With AM05, we obtain for gallium-site ruthenium (RuGa) in L12 Fe3Ga in Pm-3m (on 1 of 8 sublattice sites) (remark: doubtful: it includes the strain energy of another functional's geometry) a substitution energy of 2.03 eV.

Calculations on platinum-site lead (PbPt) in tetragonal diplatinum silicide in I4/mmm (on 1 of 16 sublattice sites) with optB86b-vdW yield a density of states within about 0.4 eV of the Fermi level of 0.367 states/eV per atom.

Calculations on Si substituting for Mg in geikielite (MgTiO3) in R-3 (1 in 8) with MS1 yield a net spin moment of the cell of 2 μB and a largest spin moment on one atom of 0.354 μB.

Calculations on the (110) surface of Ga2Si2O7 in C2/m (4.8 Å film) with DFT-HSE06 yield a calculated smallest direct gap of 4.956 eV.

With DFT-r2SCAN, we obtain for the orthorhombic Ag2GeS2Se(110) surface in Cmc2_1 (12.0 Å thick layer) a surface energy of 0.29 J/m².

With DFT-r2SCAN, we obtain for magnesium-site copper (CuMg) in tetragonal MgRu2Al3 in P4/mmm (on 1 of 9 sublattice sites) a lattice constant a of 3.069 Å, a lattice constant c of 9.259 Å, a mean distance from the doped site to its 14 nearest neighbours of 2.922 Å and a change in volume per atom of -1.317 %.

Calculations on the (100) surface of VHfTaO6 in P42nm (9.5 Å film) with DFT-r2SCAN yield an electron affinity of 4.91 eV.

Calculations on a neutral In-on-Ga antisite (site 2 of 5) in Ba2InGa7 in P-4m2 (30-atom cell, from the pure elements) with DFT-r2SCAN yield a defect formation energy of 0.09 eV.

With r2SCAN+SOC, we obtain for a neutral missing palladium atom (VPd) (site 3 of 4) in orthorhombic TiMoPd6 in Pmm2 (supercell size: 32 atoms, reference: pure elements) (remark: doubtful: it includes the strain energy of another functional's geometry) a defect formation energy of 1.91 eV.

Calculations on Mo2Ru3Co3 in P-6m2 with DFT (LDA) yield a density of states within about 0.4 eV of the Fermi level of 0.980 states/eV per atom.

With DFT-r2SCAN, we obtain for monoclinic YTiCu3Pd3 in Pm an energy of formation of -0.43 eV per atom.

With DFT-r2SCAN, we obtain for the tetragonal Rh2NiGa3(101) surface in P4/mmm (11.3 Å thick layer) a surface energy of 1.89 J/m².